At the DFT-r2SCAN level, Al2O3 [Pna21, orthorhombic] shows a mean electron effective mass of 0.39 electron masses.

According to optB88-vdW, NaCl-type BrCu (remark: doubtful) has a mean electron effective mass of 0.31 electron masses. As measured, BrCu (zinc blende, F-43m) has an electron mass of 0.21 m_e.

At the DFT-PBEsol level, GeMgO6Sc2 [P21/c, monoclinic] shows a mean electron effective mass of 1.56 electron masses.

According to DFT-PBE, Al2O6PbZr [R32, rhombohedral] (remark: doubtful) has a mean electron effective mass of 1.80 electron masses.

At the PBEsol+D3 level, a two-dimensional (2D) nanosheet of In2SSe shows a mean electron effective mass of 0.20 electron masses.

At the DFT-r2SCAN level, AlBiO6Sr2 [Fm-3m, cubic] (3 GPa) shows a mean electron effective mass of 0.22 electron masses.

According to DFT-r2SCAN, Ge4SSe2Te [Pm, monoclinic] has a mean electron effective mass of 0.25 electron masses.

According to rev-vdW-DF2, Mo3O12W [Pm, monoclinic] has a mean electron effective mass of 0.89 electron masses.

At the PBE+D3(BJ) level, Ge2HfO8Ti [Pmm2, orthorhombic] (uniaxial strain ε = +1% along [010]) shows a mean electron effective mass of 0.39 electron masses.

According to DFT-PBE, LuO8ScTa2 [P2, monoclinic] (-2.25% equibiaxial strain in (001)) (remark: doubtful) has a mean electron effective mass of 1.90 electron masses.

At the DFT-PBE level, Ba3HfO9Zr2 [Pmm2, orthorhombic] (at the lattice parameters of Ba3HfTi2O9) shows a mean electron effective mass of 0.49 electron masses.

According to PBE+D3, rock salt OSr has a mean electron effective mass of 0.51 electron masses. Measurements on it find an electron mass of 0.77 m_e (polaron, Hall mobility).